Calculated properties

With r2SCAN, we obtain for Zr2FeIr (Fm-3m, No. 225) an average QTAIM charge of Zr of 1.53 e, an average QTAIM charge of Fe of -0.73 e and an average QTAIM charge of Ir of -2.33 e.
With r2SCAN, we obtain for CaSc2Au2 (P4/mbm, No. 127) an average QTAIM charge of Ca of 1.25 e, an average QTAIM charge of Sc of 1.53 e and an average QTAIM charge of Au of -2.16 e.
Calculations on Ca4Ag2Au5 (P2/m, No. 10) with r2SCAN yield an average QTAIM charge of Ca of 1.44 e, an average QTAIM charge of Ag of -0.61 e and an average QTAIM charge of Au of -0.91 e.
Calculations on Tl3Th2PuTe6 (C2/m, No. 12) with r2SCAN+rVV10 yield an average QTAIM charge of Tl of 0.49 e, an average QTAIM charge of Th of 1.89 e, an average QTAIM charge of Pu of 1.37 e and an average QTAIM charge of Te of -1.10 e.
With r2SCAN+rVV10, we obtain for MgCdSn2As4 (I-4, No. 82) an average QTAIM charge of Mg of 1.59 e, an average QTAIM charge of Cd of 0.55 e, an average QTAIM charge of Sn of 0.85 e and an average QTAIM charge of As of -0.96 e.
With r2SCAN+U+rVV10, we obtain for KNa2VBr6 (R3) an average QTAIM charge of K of 0.84 e, an average QTAIM charge of Na of 0.88 e, an average QTAIM charge of V of 1.67 e and an average QTAIM charge of Br of -0.71 e.
Calculations on Na2Te2O7 (Imma, No. 74) with r2SCAN yield an average QTAIM charge of Na of 0.90 e, an average QTAIM charge of Te of 3.47 e and an average QTAIM charge of O of -1.25 e.
With r2SCAN, we obtain for Zn2Ga3Al7 (P2/m) an average QTAIM charge of Zn of -0.19 e, an average QTAIM charge of Ga of -0.76 e and an average QTAIM charge of Al of 0.38 e.
With r2SCAN, we obtain for SrCaPd2Sn4 (Amm2, No. 38) an average QTAIM charge of Sr of 1.35 e, an average QTAIM charge of Ca of 1.39 e, an average QTAIM charge of Pd of -0.98 e and an average QTAIM charge of Sn of -0.20 e.
Calculations on CsKU2O7 (P4/mmm, No. 123) with r2SCAN yield an average QTAIM charge of Cs of 0.91 e, an average QTAIM charge of K of 0.85 e, an average QTAIM charge of U of 3.00 e and an average QTAIM charge of O of -1.11 e.
With r2SCAN, we obtain for Nb2O2(Se2O5)(SeO3)2 (Pc, No. 7) an average QTAIM charge of Nb of 2.92 e, an average QTAIM charge of Se of 2.17 e and an average QTAIM charge of O of -1.12 e.
Calculations on Pd2Pt5Zn2 (C2/m, No. 12) with r2SCAN yield an average QTAIM charge of Pd of 0.06 e, an average QTAIM charge of Pt of -0.31 e and an average QTAIM charge of Zn of 0.73 e.
Calculations on SrAgAu (P-6m2, No. 187) with r2SCAN yield an average QTAIM charge of Sr of 1.43 e, an average QTAIM charge of Ag of -0.46 e and an average QTAIM charge of Au of -0.97 e.
With r2SCAN+rVV10, we obtain for KLaNb6Cl18 (R3, No. 146) an average QTAIM charge of K of 0.90 e, an average QTAIM charge of La of 2.13 e, an average QTAIM charge of Nb of 1.39 e and an average QTAIM charge of Cl of -0.63 e.
Calculations on Rb2AcReN4 (Pmn2_1, No. 31) with r2SCAN yield an average QTAIM charge of Rb of 0.80 e, an average QTAIM charge of Ac of 2.12 e, an average QTAIM charge of Re of 2.21 e and an average QTAIM charge of N of -1.48 e.
With r2SCAN+rVV10, we obtain for KTl2CdCl5 (Immm, No. 71) an average QTAIM charge of K of 0.91 e, an average QTAIM charge of Tl of 0.75 e, an average QTAIM charge of Cd of 1.21 e and an average QTAIM charge of Cl of -0.72 e.
Calculations on Sc5Co2Rh (I4/mcm, No. 140) with r2SCAN yield an average QTAIM charge of Sc of 1.38 e, an average QTAIM charge of Co of -1.93 e and an average QTAIM charge of Rh of -3.03 e.
Calculations on SrMgAl2Sn (Imm2, No. 44) with r2SCAN yield an average QTAIM charge of Sr of 1.37 e, an average QTAIM charge of Mg of 1.45 e, an average QTAIM charge of Al of -0.37 e and an average QTAIM charge of Sn of -2.09 e.
Calculations on K3Na3MnBr8 (R-3m, No. 166) with r2SCAN+U+rVV10 yield an average QTAIM charge of K of 0.83 e, an average QTAIM charge of Na of 0.88 e, an average QTAIM charge of Mn of 1.37 e and an average QTAIM charge of Br of -0.81 e.
Calculations on Ba2GaBi4 (I4/mmm, No. 139) with r2SCAN+rVV10 yield an average QTAIM charge of Ba of 1.21 e, an average QTAIM charge of Ga of -0.12 e and an average QTAIM charge of Bi of -0.57 e.
With r2SCAN, we obtain for Mo12Ge3Si (Pmmm, No. 47) an average QTAIM charge of Mo of 0.21 e, an average QTAIM charge of Ge of -0.63 e and an average QTAIM charge of Si of -0.61 e.
With r2SCAN+rVV10, we obtain for YPSe3S (P-1, No. 2) an average QTAIM charge of Y of 1.98 e, an average QTAIM charge of P of 0.74 e, an average QTAIM charge of Se of -0.60 e and an average QTAIM charge of S of -0.92 e.
With r2SCAN+rVV10, we obtain for Cs4KCuO2S (P4/mmm) an average QTAIM charge of Cs of 0.75 e, an average QTAIM charge of K of 0.82 e, an average QTAIM charge of Cu of 0.35 e, an average QTAIM charge of O of -1.34 e and an average QTAIM charge of S of -1.50 e.
Calculations on La2NiCuC (P4/mmm, No. 123) with r2SCAN yield an average QTAIM charge of La of 1.41 e, an average QTAIM charge of Ni of -0.26 e, an average QTAIM charge of Cu of -1.11 e and an average QTAIM charge of C of -1.45 e.
With r2SCAN, we obtain for BaYIn (P4/nmm, No. 129) an average QTAIM charge of Ba of 1.11 e, an average QTAIM charge of Y of 1.39 e and an average QTAIM charge of In of -2.50 e.
Calculations on ScHf3As4 (I4/mmm, No. 139) with r2SCAN yield an average QTAIM charge of Sc of 1.61 e, an average QTAIM charge of Hf of 1.75 e and an average QTAIM charge of As of -1.72 e.
With r2SCAN, we obtain for HfPd6Zn5 (Cmmm, No. 65) an average QTAIM charge of Hf of 1.79 e, an average QTAIM charge of Pd of -0.61 e and an average QTAIM charge of Zn of 0.38 e.
Calculations on Ca6AuSb2 (P-62m, No. 189) with r2SCAN+rVV10 yield an average QTAIM charge of Ca of 1.31 e, an average QTAIM charge of Au of -3.34 e and an average QTAIM charge of Sb of -2.26 e.
With r2SCAN, we obtain for Au2InGe (R-3m, No. 166) an average QTAIM charge of Au of -0.65 e, an average QTAIM charge of In of 0.80 e and an average QTAIM charge of Ge of 0.50 e.
Calculations on Mg4IrPt3 (P4/mmm) with r2SCAN yield an average QTAIM charge of Mg of 1.63 e, an average QTAIM charge of Ir of -1.72 e and an average QTAIM charge of Pt of -1.60 e.
With r2SCAN+U, we obtain for CoSc2SnO6 (R3, No. 146) an average QTAIM charge of Co of 1.41 e, an average QTAIM charge of Sc of 2.11 e, an average QTAIM charge of Sn of 2.51 e and an average QTAIM charge of O of -1.36 e.
Calculations on ScNbCo2Bi2 (Pmn2_1, No. 31) with r2SCAN yield an average QTAIM charge of Sc of 1.48 e, an average QTAIM charge of Nb of 1.10 e, an average QTAIM charge of Co of -0.81 e and an average QTAIM charge of Bi of -0.48 e.